1. β-Ga₂O₃, point defect Ca(Ga), charge +1, spin 1, on the Ga site with 6 O at a mean 2.00 Å, about C1 symmetry, nucleus: Ga with 4 O at 1.81 to 1.88 Å, 4.99 Å from the atom with the most spin: hybrid DFT (HSE06) (remark: the isotropic part lacks core polarization) smallest-magnitude principal value of the ⁶⁹Ga hyperfine tensor -27.4 MHz, middle principal value of A(⁶⁹Ga) by magnitude -27.7 MHz, gallium-69 hyperfine parameter along the principal axis of strongest coupling -28.7 MHz
2. InGaZnO₄ in P2/m, Zn(Ga)–Sn(Ga), Ga and Zn ordered in rows, charge +1, spin 1/2, about C1 symmetry, nucleus: Ga with 5 O at 1.85 to 2.15 Å, 1.94 Å from the atom with the most spin: hybrid DFT (HSE06) (remark: the isotropic part lacks core polarization) smallest-magnitude principal value of the ⁶⁹Ga hyperfine tensor -68.9 MHz, middle principal value of A(⁶⁹Ga) by magnitude -70.8 MHz, gallium-69 hyperfine parameter along the principal axis of strongest coupling -72.8 MHz